First-principles data

Cr4AlB4 (space group Immm) was studied in DFT (r2SCAN), where its hyperbolic window width ΔE equals 0.03 eV, its metric chroma (C*) equals 7, its CIE L* equals 80, its a* (+ red, − green) equals -2, its CIE b* equals 7 and its smallest principal plasma frequency ħω_p equals 1.07 eV.
BeLi6O4 (space group P63mc) was studied in hybrid DFT (HSE06), where its theoretical minimum vertical gap between the valence and conduction bands equals 6.79 eV.
BiMgO(BO3) (space group Pnma) was studied in r²SCAN+rVV10, where its net magnetic moment μ equals 0.00 μB per atom.
CdHgMg (space group I4mm) was studied in DFT (PBEsol), where its mass per unit volume equals 8.98 g/cc and its D(EF) equals 0.26 per eV per atom.
Within DFT (r2SCAN), CsPt3TlPb3 (space group R-3m) is found to have a formation energy of -0.22 eV per atom.
InTa2Se4 (space group Imm2) was studied in r²SCAN+rVV10, where its mass per unit volume equals 7.72 g/cc, its E_coh per atom equals 5.13 eV per atom and its D(EF) equals 0.37 per eV per atom.
β-HgS was studied in HSE06+D3, where its net magnetic moment μ equals 0.00 μB per atom.
CsB(OH)4·2H2O (space group Cc) was studied in DFT (r2SCAN), where its net magnetic moment μ equals 0.00 μB per atom.
L12 Al3Y (space group Pm-3m) was studied in DFT (PBEsol), where its phonon-limited resistivity along the most conductive direction at room temperature equals 8.24 uOhm cm, its maximum-to-minimum directional resistivity ratio equals 1.00, its electron-phonon resistivity at 77 K in the Ziman approximation equals 0.86 uOhm cm, its phonon-limited TCR at room temperature equals 0.39 % per K, its electron momentum relaxation time at room temperature (Drude model) equals 17.6 fs and its PBEsol plasma energy equals 5.81 eV.
Within r²SCAN+rVV10, SrCaTi2O6 (space group Ama2) (no spin) is found to have a formation energy of -3.50 eV per atom.
Within r²SCAN+rVV10, HfBa2Te2Se2 (space group Pbam) (remark: without LO-TO splitting) is found to have a highest-frequency Γ mode without LO–TO splitting of 197 cm^-1.
Within r²SCAN+rVV10, Ca2H3Br (space group R-3m) is found to have a cell volume per atom of 15.5 Å3/atom.